| crystal | system | method | remark | Gibbs energy barrier at 80 °C (largest rise from the reactants or any minimum reached first) [kJ/mol] | log10 of the Eyring rate per bond in s⁻¹ (80 °C, 1 mol/L of preassociated etchant) |
|---|---|---|---|---|---|
| Si-H bond scission in Si(SiH3)(OH)2-H by HF2⁻ and NH4⁺ in aqueous solution (model of silicon) | 3 further explicit waters, etchant at 1 mol/L, its parts already together, associative path | ωB97M-V/SMD//B3LYP-D4 | this method missed its lab check; the change with temperature is unreliable | 76.6 | 1.5 |